aqueous-phase [ZnCl₂(H₂O)₂], tetrahedral, singlet; B3LYP-D4/C-PCM with no outer waters; bond distance R(Zn–Cl): 2.240 angstrom; Zn–O(H2O) bond length: 2.082 angstrom